Compound; Space group; Theory; Remark; Energy of mixing from Pt3Cu2Al3 and Pt3Ni2Al3 in the P4mm structure [meV/atom]
Pt3CuNiAl3; #107; SOGGA11; doubtful: it includes the strain energy of another functional's geometry; 1.808